crystal & symmetry & case & method & remark & result & experiment \\
\hline
ZnHfSi2O7 & C2 & - & GGA-PBEsol & - & density 5.411 g/cm³; mean distance to the nearest neighbour 1.704 Å; lattice constant a 6.540 Å; lattice constant b 8.382 Å; lattice constant c 4.759 Å; β of the conventional cell 104.2 ° & - \\
AlLaO6PbZr & F-43m, #216 & - & r²SCAN & - & density 7.470 g/cm³; mean distance to the nearest neighbour 2.095 Å; lattice constant a 7.927 Å; mean distance from the Zr site to its 6 nearest neighbours 2.067 Å & - \\
Al2Pb & Immm, #71 & - & GGA-PBE & - & density 6.301 g/cm³; mean distance to the nearest neighbour 2.925 Å; lattice constant a 3.184 Å; lattice constant b 3.966 Å; lattice constant c 10.90 Å; mean distance from the Pb site to its 12 nearest neighbours 3.299 Å & - \\
NaCl-type SSn & - & - & GGA-PBEsol & - & density 5.294 g/cm³; mean distance to the nearest neighbour 2.870 Å; lattice constant a 5.740 Å; shortest distance from Sn to another atom 2.870 Å & a = 5.8 Å (NaCl type, 298 K); SSn (Pnma): density = 5.27 g/cm³ \\
LaCN & C2/m & - & r²SCAN & - & density 5.313 g/cm³; mean distance to the nearest neighbour 1.750 Å; lattice constant a 6.900 Å; lattice constant b 4.082 Å; lattice constant c 7.363 Å; β of the conventional cell 96.19 ° & - \\
AlTi & R-3m, #166 & - & GGA-PBE & - & density 3.698 g/cm³; mean distance to the nearest neighbour 2.866 Å; lattice constant a 2.884 Å; lattice constant c 14.00 Å; shortest distance from Al to another atom 2.866 Å & AlTi (P4/mmm): density = 3.8 g/cm³ \\
GaAlPSb & R3m & - & rev-vdW-DF2 & - & density 4.125 g/cm³; mean distance to the nearest neighbour 2.459 Å; lattice constant a 4.136 Å; lattice constant c 20.33 Å; mean distance from the P site to its 4 nearest neighbours 2.461 Å & - \\
Fe3Ni5 & Pm & - & GGA-PBEsol & - & density 8.946 g/cm³; mean distance to the nearest neighbour 2.446 Å; lattice constant a 4.274 Å; lattice constant b 2.469 Å; lattice constant c 8.240 Å; β of the conventional cell 100.3 ° & - \\
CNTaW & R3m, #160 & - & LDA & - & density 15.42 g/cm³; mean distance to the nearest neighbour 2.129 Å; lattice constant a 3.106 Å; lattice constant c 15.11 Å; mean distance from the W site to its 6 nearest neighbours 2.207 Å & - \\
N3Sc2Y & C2/c, #15 & - & GGA-PBEsol & - & density 4.999 g/cm³; mean distance to the nearest neighbour 2.250 Å; lattice constant a 5.643 Å; lattice constant b 9.784 Å; lattice constant c 5.630 Å; β of the conventional cell 109.3 ° & - \\
CsCl-type RuTi & - & - & GGA-PBE & - & density 8.442 g/cm³; mean distance to the nearest neighbour 2.670 Å; lattice constant a 3.083 Å; mean distance from the Ti site to its 8 nearest neighbours 2.670 Å & a = 3.06 Å (CsCl type) \\
GeLuNbO8Si & I-4m2, #119 & - & r²SCAN & - & density 6.080 g/cm³; mean distance to the nearest neighbour 1.759 Å; lattice constant a 6.681 Å; lattice constant c 6.077 Å; mean distance from the Lu site to its 8 nearest neighbours 2.273 Å & - \\
In4P3N & P-43m & - & GGA-PBE & - & density 4.998 g/cm³; mean distance to the nearest neighbour 2.381 Å; lattice constant a 5.730 Å; mean distance from the In site to its first shell of neighbours 2.274 Å & - \\
epsilon-FeSi-type NiSi & - & - & GGA-PBEsol & - & density 6.457 g/cm³; mean distance to the nearest neighbour 2.342 Å; lattice constant a 4.469 Å; shortest distance from Ni to another atom 2.342 Å & NiSi (Pnma): density = 5.93 g/cm³ \\
B5In3N8 & Imm2, #44 & - & PBE+D3(BJ) & - & density 5.009 g/cm³; mean distance to the nearest neighbour 1.636 Å; lattice constant a 2.782 Å; lattice constant b 24.80 Å; lattice constant c 4.906 Å; mean distance from the In site to its 3 nearest neighbours 2.048 Å & - \\
BaRu3O6 & R3m & - & GGA-PBEsol & doubtful: the cell's symmetry or starting geometry may have kept it from a lower structure & density 5.221 g/cm³; mean distance to the nearest neighbour 1.941 Å; lattice constant a 11.63 Å; lattice constant c 4.367 Å; mean distance from the Ru site to its 6 nearest neighbours 2.419 Å & - \\
ErMo4Nb & F-43m, #216 & -2% uniaxial strain along [110] & GGA-PBEsol & - & density 10.12 g/cm³; mean distance to the nearest neighbour 2.777 Å; shortest distance from Nb to its first shell of neighbours 3.069 Å; longest distance from Nb to its first shell of neighbours 3.274 Å; mean transverse strain 0.838 % & - \\
S5Se3VW3 & P3m1, #156 & - & PBE+D3(BJ) & - & density 7.650 g/cm³; mean distance to the nearest neighbour 2.424 Å; lattice constant a 3.199 Å; lattice constant c 24.49 Å; mean distance from the W site to its 6 nearest neighbours 2.451 Å & - \\
C2NbSi & P-4m2, #115 & Pm order with 67% unlike pairs & GGA-PBE & - & density 4.823 g/cm³; mean distance to the nearest neighbour 1.974 Å & - \\
Al4NbTi3 & P4/mmm, #123 & - & GGA-PBEsol & - & density 4.500 g/cm³; mean distance to the nearest neighbour 2.793 Å; lattice constant a 3.950 Å; lattice constant c 8.147 Å; mean distance from the Al site to its 12 nearest neighbours 2.822 Å & - \\
PbSTe5Zn5 & P3m1, #156 & - & r²SCAN & - & density 5.678 g/cm³; mean distance to the nearest neighbour 2.606 Å; lattice constant a 4.262 Å; lattice constant c 22.38 Å; mean distance from the Pb site to its 4 nearest neighbours 3.118 Å & - \\
GaAlAs2 & Pmn21 & - & GGA-PBEsol & - & density 4.452 g/cm³; mean distance to the nearest neighbour 2.458 Å & - \\
CdZnSe2 & R3m & - & GGA-PBEsol & - & density 5.523 g/cm³; mean distance to the nearest neighbour 2.491 Å; lattice constant a 4.135 Å; lattice constant c 20.45 Å; mean distance from the Se site to its 4 nearest neighbours 2.543 Å & - \\
NiV3 & Pm-3n, #223 & - & GGA-PBE & - & density 6.908 g/cm³; mean distance to the nearest neighbour 2.403 Å; lattice constant a 4.668 Å; mean distance from the Ni site to its 12 nearest neighbours 2.609 Å & a = 4.71 Å (A15) \\